Simulation summary

crystal & symmetry & system & experiment & method & remark & result \\
\hline
Fe5Ge & No. 164 & (01-12) facet & - & r²SCAN & - & work function 4.67 eV \\
manganese monogermanide & No. 194 & (11-22) facet & - & r²SCAN & - & γ_surf 1.29 J m⁻² \\
half-Heusler lithium zinc nitride & - & - & - & AFQMC on cohesion (against r2SCAN) & - & auxiliary-field quantum Monte Carlo correction to the cohesive energy 0.01 eV atom⁻¹ \\
Th2Cu2Pb & Cmmm & - & - & r²SCAN & - & cell volume per atom 23.5 Å^3/atom \\
CuRuO4 & No. 65 & (331) facet & - & r²SCAN & - & γ_surf 0.93 J m⁻² \\
ZnBe2Te3 & No. 9 & - & - & HSE06+D3 & - & cell volume per atom 23.2 Å^3/atom \\
InZr4N3 & P63/mmc & - & - & r²SCAN & - & cell volume per atom 14.7 Å^3/atom \\
SiAs4Se8 & No. 81 & - & - & r2SCAN+rVV10 & - & magnetic moment 0.00 μ_B/atom \\
Ta2Fe3Ga & P63/mmc & - & - & r²SCAN & - & elastic shear modulus 106 GPa; elastic modulus 267 GPa \\
LiV(HPO4)2 & No. 18 & - & - & r2SCAN+U+rVV10 & the magnetic order is undecided & highest magnetic moment on any atom 1.55 μ_B; saturation magnetization 0.17 T; ferromagnetic stabilization energy relative to the lowest competing magnetic order 0.0 meV per magnetic atom \\
FeCo3Ni3 & No. 176 & - & - & r²SCAN & - & theoretical band gap Eg 0.00 eV \\
chalcopyrite LiInSe2 & I-42d & - & LiInSe2 (orthorhombic, Pna21): density = 4.47 g/cm³ & r²SCAN & - & volumetric mass density 4.41 g/cm³; energy relative to competing phases -72 meV per atom; cohesive energy (E_coh) 3.31 eV atom⁻¹ \\
Ru2O5 & No. 15 & - & - & r²SCAN & - & volumetric mass density 6.33 g/cm³; energy relative to competing phases -4 meV per atom; cohesive energy (E_coh) 4.86 eV atom⁻¹; Fermi-level density of states 0.05 per eV per atom \\
Pb4Bi2Te7 & No. 166 & - & - & r²SCAN & - & volumetric mass density 7.69 g/cm³; energy relative to competing phases 5 meV per atom; cohesive energy (E_coh) 2.85 eV atom⁻¹ \\
Ba2ZnN2 & No. 139 & - & - & HSE06 under pressure (with r2SCAN's cells and pressures) & - & derivative of the minimum direct HSE06 bandgap with respect to ln V 3.73 eV \\
Fe13Ge2 & No. 12 & (10-1) facet & - & r²SCAN & - & work function 4.17 eV \\
HfTiRu2 & No. 225 & (211) facet & - & r²SCAN & - & γ_surf 2.81 J m⁻² \\
TbCuSi2 & No. 63 & - & - & r²SCAN & 4f moments left out & magnetic moment 0.00 μ_B/atom \\
Mn5Ga2Si & I4/mmm & - & - & r²SCAN & - & theoretical band gap Eg 0.00 eV \\
LaZnSn & No. 194 & (11-28) facet & - & r²SCAN & - & work function 3.55 eV \\
CsK2CoO2 & I4/mmm & - & - & HSE06 & - & theoretical band gap Eg 2.61 eV \\
NiAuSn & No. 62 & (010) facet, NM calculation & - & r²SCAN & - & work function 4.61 eV \\
Rb3TaTe3Se & No. 160 & - & - & r2SCAN+rVV10 & - & magnetic moment 0.00 μ_B/atom \\
Bi3SbS6 & P21/m & (10-1) surface & - & r2SCAN+rVV10 & - & γ_surf 0.35 J m⁻² \\